formula; case; theory; remark; Mo dopant magnetic moment [μB]
Mo-decorated Σ3(112)/[1-10] STGB in fcc-Cu; substitutional (Cu replaced), solute loading 3.19 atoms per nm²; LDA; the functionals differ on the solute's moment; 0.00